First-principles data

Pt(CH2CHCH2)* fragmentation yielding Pt* and CH2CHCH2* on PtSi(011) with Si as the terminating layer (crystal axes b < a < c) by rev-vdW-DF2 -> Pt-C distance in the transition state (breaking bond) 2.71 Å, magnitude of the transition state's imaginary frequency (rigid slab) 173 cm-1, net Bader charge on the adsorbate in the transition state -1.63 e, zero-point correction to the forward barrier -0.05 eV